[HSE06] Sr₇In₃O₂ (space group P2/m), Bi-for-In substitution (Bi(In)) (next to 2 In and 10 Sr), substituted fraction x = 1/6: density of states within about 0.4 eV of the Fermi energy = 0.324 states/eV per atom
[r2SCANh] BrCl (space group Cmcm), neutral H interstitial (Hᵢ), 32 atoms per supercell: computed largest spacing between adjacent energy levels near the Fermi level = 1.184 eV, computed electronic gap between occupied and empty levels = 0.739 eV, cell spin magnetic moment = 1 Bohr magnetons, maximum local spin moment = 0.240 Bohr magnetons
[HISS] ZnFePO5 (space group P-1), neutral O vacancy (site 4 of 5), 32-atom cell: computed largest spacing between adjacent energy levels near the Fermi level = 2.941 eV, computed electronic gap between occupied and empty levels = 2.941 eV, cell spin magnetic moment = 0.000 Bohr magnetons, maximum local spin moment = 4.169 Bohr magnetons
[PBEsol] La₄In₂O (space group I4/mmm), (100) slab, film 7.3 angstroms in thickness: computed E_gap = 0.00 eV